{"compound": "monoclinic InAl7N8", "space_group": "#8", "system": "Re substitutional on Al (Re_Al), an ordered alloy, on the 4b site with 4 N neighbours at a mean 1.90 Å", "method": "HSE06", "closest rhenium–nitrogen distance, charge state +4 [Å]": 1.80, "Δr(Re) from the lattice site, q = +4 [Å]": 0.04, "closest rhenium–nitrogen distance, charge state +3 [Å]": 1.84, "Δr(Re) from the lattice site, q = +3 [Å]": 0.07, "closest rhenium–nitrogen distance, charge state +2 [Å]": 1.92, "Δr(Re) from the lattice site, q = +2 [Å]": 0.12}